When Ag2 Ba1 O5 Y1 (P4/mmm) is calculated with MACE-MPA-0 (machine-learned potential), the c$_{44}$ is 13.46 GPa, the Poisson's ratio (Hill) is 0.355, the aggregate compressional wave velocity V$_{P}$ is 4.390 km/s, the isotropic aggregate V$_{S}$ is 2.083 km/s and the Debye temperature from elastic constants is 282.3 K.
When ordered Mg$_{0.5}$Cd$_{0.5}$GeO$_{3}$ (Pmn2$_{1}$) is calculated with DFT (PBEsol), the direction-averaged hole mass m$_{h}$ (harmonic mean) is 1.743 m₀.